Simulation summary

HSE06 + Boltzmann transport with a constant relaxation time predicts that V2GaC MAX phase (relaxed using the r2SCAN functional) (remark: the same calculation in r2SCAN missed its lab check on Hall coefficients for a constant mean free path) has an initial slope dρ_H/dB of the ordinary Hall resistivity for B ∥ a at 295 K (negative if electron-like) of -3.64 ×10⁻¹⁰ m³/C, a 295 K low-field ordinary Hall coefficient (B along c, electrons negative, holes positive) of 0.278 ×10⁻¹⁰ m³/C and a direction-averaged initial slope dρ_H/dB of the ordinary Hall resistivity at 295 K (negative if electron-like) of -2.33 ×10⁻¹⁰ m³/C.